With MACE-MPA-0 (machine-learned potential), we obtain for RhAl5 in P-62m a V/N of 15.0 Å³ per atom.
Calculations on SiF4 in I-43m (at 6 GPa) with HSE06+D3 yield a V/N of 12.0 Å³ per atom.
With DFT-PBEsol, we obtain for LaRuRh in Imma a V/N of 18.3 Å³ per atom.
Calculations on YAgNiB2C in I-4m2 with SevenNet-l3i5 (machine-learned potential) yield a V/N of 12.4 Å³ per atom.
Calculations on rhombohedral InSe (-1% uniaxial strain along [1-100]) with r2SCAN+D3(BJ) yield a V/N of 29.4 Å³ per atom.
With DFT-r2SCAN, we obtain for La3Zn2 in I4/mmm a V/N of 28.8 Å³ per atom.
With DFT-PBEsol, we obtain for SnSSe in Cc a V/N of 29.0 Å³ per atom.
Calculations on In5B2AsSb6 in R3m with DFT-HSE06 yield a V/N of 29.0 Å³ per atom.
With rev-vdW-DF2, we obtain for CsCdCl2Br in P4/mmm a V/N of 31.0 Å³ per atom.
With HSE12s+SOC, we obtain for MgZnSn2As4 in I-4 a V/N of 26.5 Å³ per atom.
Calculations on SnGe5 in P63mc with GFN1-xTB (tight binding) yield a V/N of 25.5 Å³ per atom.
Calculations on Ru2O3 in Immm with SevenNet-l3i5 (machine-learned potential) yield a V/N of 11.4 Å³ per atom.
With DFT-PBEsol, we obtain for Cu2ZnGeTe2S2 in Fmm2 a V/N of 22.1 Å³ per atom.
Calculations on ZnGa in R-3m with DFT-HSE06 yield a V/N of 16.6 Å³ per atom.
Calculations on Mg2GaBiO6 in R3 (-3% biaxial strain in the (10-10) plane) with DFT-r2SCAN yield a V/N of 10.5 Å³ per atom.
With DFT (LDA), we obtain for Ba2NiHg in R3m a V/N of 35.0 Å³ per atom.